According to DFT-PBEsol, the (100) ordered Cd0.5Hg0.5S surface (No. 115) (14.5 Å thick film) has an electron affinity (EA) of 4.94 eV.
At the DFT-HSE06 level, the (001) surface of LiO2 (Pbca) (11.0 Å film) shows an electron affinity (EA) of 3.85 eV.